DFT results

Crystal, Symmetry, Case, Method, Remark, Result
Ir(acac)(CO)(ads) on Ir(211), -, acac: acetylacetonate, r2SCAN+rVV10//rev-vdW-DF2, the same calculation in rev-vdW-DF2 missed its lab check, "formation energy (reference phases: Ir(s), CH₄(g), H₂O(g), H₂(g)) 4.92 eV"
homogeneous gas reaction SiHCl₃ + CF₃ → SiCl₃ + CHF₃ (abstraction route), -, -, ωB97M-V//ωB97X-D3(BJ), -, "transmission coefficient κ (Eckart tunneling, highest TS, 100 °C) 2.2; transmission coefficient κ (Eckart tunneling, highest TS, 200 °C) 1.7; transmission coefficient κ (Eckart tunneling, highest TS, 300 °C) 1.4; transmission coefficient κ (Eckart tunneling, highest TS, 400 °C) 1.3"
amorphous InGaZnO₄ with a low mass density of 5.53 g cm⁻³, -, "O atom (bonded to 2 In and 1 Ga; 3.35 Å from the defect) at an O vacancy holding one H (charge +1; as H on metal; the missing O was bonded to 1 In and 2 Ga; nearest metals Ga at 1.7 Å, In at 2.2 Å, Ga at 2.5 Å, Zn at 3.0 Å and Ga at 3.5 Å)", HSE06 on r2SCAN geometries, such values missed their lab check; a learned potential made the glass, C_Q(¹⁷O) 4.74 MHz
"freestanding Hf₀.₅Zr₀.₅O₂ membrane with (001) faces and 6 cation layers, derived from the polar oIII polymorph (Pca2_1)", -, "polar axis c, Hf and Zr in alternate planes, at -1.5% biaxial strain, with 1 × (OH⁻ added on the positive face and H⁺ added on the negative face) per 26 Å² cell", one-shot HSE06 on r2SCAN+rVV10 orbitals and geometries, not checked against measurements; sensitive to the arrangement of H; the k-mesh can miss a band edge, "electron affinity χ of the positively poled surface, referenced to the bulk conduction band minimum 1.70 eV; bulk-based EA of the negatively polarized surface 2.14 eV"
chain-breaking step C6* → CCCC* + C2* on the Al/Rh-terminated RhAl(110) slab, -, chain-C6: a chain of bare carbon atoms, rev-vdW-DF2, not checked against measurements, reaction energy with each species adsorbed separately 0.27 eV
Si_S defect in a free-standing 1T-HfS₂ monolayer, -, -, r2SCAN+rVV10 + spin-orbit coupling, such values missed their lab check, transition level ε(+2/0) measured from the VBM 1.06 eV; transition level ε(+2/0) measured down from the CBM 0.50 eV; vacuum-referenced (+2/0) charge transition level -5.58 eV
elementary step CH₃CHC* → CH₃CC* + H* at the Al/Co-terminated (110) surface of CoAl, -, -, harmonic transition-state theory on optB88-vdW//rev-vdW-DF2, the same calculation in rev-vdW-DF2 missed its lab check on barriers, "log10 of the forward rate constant in s⁻¹ at 200 °C 6.4; log10 of the forward rate constant in s⁻¹ at 300 °C 7.7; log10 of the forward rate constant in s⁻¹ at 400 °C 8.6; log10 of the reverse rate constant in s⁻¹ at 300 °C, per site at unit coverages 4.7"
isolated neutral V–I atom pair, -, "lowest electronic state found, spin-unrestricted", scalar-relativistic LDA, unlike r2SCAN's, net number of unpaired electrons at 0.3 Å 2; net number of unpaired electrons at 0.35 Å 2; net number of unpaired electrons at 1.3 Å 4; net number of unpaired electrons at 1.5 Å 2; net number of unpaired electrons at 1.6 Å 2
bare Ru(0001) slab, -, "reaction HfCl4 → HfCl3* + Cl* at a full inhibitor layer of CF3COOH (bound by CF3COOH → C2O2F3* + ½ H2; 6.3 per nm²), 1.57 nm² cell", rev-vdW-DF2//r2SCAN+rVV10, "not checked against measurements; the inhibitors move aside, over an unknown barrier", "apparent activation energy relative to the separated reactants 2.31 eV; barrier height measured from the adsorbed state 2.57 eV; shift of the transition-state energy by the inhibitor, inhibited less uninhibited surface, each at its best site 4.63 eV; energy of the adsorbed products relative to the separated reactants -0.23 eV"
Si vacancy near the Si₄O₅N₂/Si(001) interface, -, "5.0 Å into the Si from interface 2, at a site bonded to 4 Si", HSE06 hybrid DFT, one site in one model; one charge is only metastable; the defect moves or rebonds away from this site; the carrier is trapped on other atoms nearby; this method missed its lab check, "ε(-1/-2) − E_VBM, Si 1.49 eV; E_CBM(Si) − ε(-1/-2) -0.36 eV; defect level (-1/-2) above E_V of a-Si₄O₅N₂ 3.68 eV; energy from the -1/-2 transition level up to the amorphous Si₄O₅N₂ CBM 2.32 eV"
monoclinic (P21/c) ZrO2 with N on 1.56% of the anion sites and F on 1.56% of the anion sites, -, "stress-free, Zr32O62NF cell", GGA-PBEsol, not checked against measurements, one third of the trace of the optical dielectric tensor 5.32
Al3Ti, I4/mmm, "free-standing 0.46 nm diameter [100] nanowire, D022 structure, 4 atoms per repeat, as Al3Ti", PBEsol on rescaled r2SCAN geometries, this method missed its lab check on elements' work functions, work function Φ 3.88 eV